Calculated properties

formula, symmetry, system, functional, remark, result
SrBaTe₂O₆, "Pm, No. 6", -, SevenNet-0+D3(BJ) (machine-learned potential), doubtful: the cell and its end members may not have kept one structure, BaTeO₃–SrTeO₃ mixing energy (P21/m endmembers as reference) 8.031 meV per atom
MgLa₃, "Pm3̄m, No. 221", "(111) facet, 5.8 Å thick", PBE, doubtful: it includes the strain energy of another functional's geometry, surface formation energy 0.7 J/m²
PbSn3O4, Pmm2, "sheet, 1 layer", HSE06@PBE, -, computed energy gap 3.4 eV
AlInP2, P-4m2, -, WC, -, cell volume per atom 23 Å³/atom
Sn₅CGe₄, "Imm2, No. 44", -, PBEsol, -, volumetric mass density 5.821 g/cm3; avg. NN distance rNN 2.469 Å; a 4.152 Å; length of lattice vector b 20.93 Å; c lattice constant 5.881 Å; avg. NN distance (Sn) 2.401 Å
Ca₂SbCl, "P3m1, No. 156", -, PBEsol, -, formation energy from the elements -1.5 eV per atom
HfTi2N3, P-3m1, "(10-10) surface, 5.3 Å film", PBEsol, -, surface formation energy 3.0 J/m²
SiSSe, P3m1, "sheet, 2 layers", HSE03, doubtful, electron affinity (EA) 4.8 eV
Hf2GeSiO8, I-4, "neutral Hf vacancy (site 1 of 2), 24-atom cell, from the pure elements", PBE, -, formation enthalpy 17.0 eV
Sr4MoRuO8, Cmmm, -, PET-MAD-S 1.6 (machine-learned potential), -, VRH shear modulus G 75.00 GPa; Hill Young's modulus EH 190.3 GPa; highest zone-center phonon frequency of the computed cell 795.8 cm^-1; Sr₂RuO₄–Sr₂MoO₄ mixing energy (I4/mmm endmembers as reference) -70.06 meV per atom
defect chalcopyrite In₂CdSe₄, -, -, PBE, -, formation energy from the elements -0.6 eV per atom
double perovskite Cs2AgInF6, Fm-3m, "O substituting for F, 8.33% O", mBJ, -, net magnetic moment of the simulation cell (spin only) 1 μB; largest single-site spin moment (m_max) 0.408 μB